Computed values

Nb9Ru7 (Pm-3m) by PBE => density 9.90 g/cm³, energy above competing phases 7 meV/atom, cohesive energy 7.09 eV/atom, states at Fermi level 1.23 per eV per atom
ordered Mg0.5Zn0.5Te (I-42d, #122) by HSE06 => theoretical band gap 2.72 eV